Computed values

Calculations on the Zn_{Al}-F_{O} associate in α-aluminium oxide (charge -1, spin 1/2, about C1 symmetry, nucleus: Al with 6 O at 1.85 to 1.98 Å, 4.71 Å from the atom with the most spin) with PBEsol on HSE06 geometries (remark: this charge is never the stable one) yield a quadrupole coupling eQVzz/h of ²⁷Al of 1.92 MHz and a net spin on the atom (in its Voronoi cell) of 0.010 electrons.
Calculations on the S_{N}-Hf_{Al} associate in wurtzite aluminium nitride (charge +1, spin 1/2, about Cs symmetry, nucleus: Al with 4 N at 1.86 to 1.90 Å, 3.23 Å from the atom with the most spin, mean of 2 alike) with DD-PBE0 on HSE06 geometries yield a quadrupole coupling eQVzz/h of ²⁷Al of -2.92 MHz and a net spin on the atom (in its Voronoi cell) of 0.006 electrons.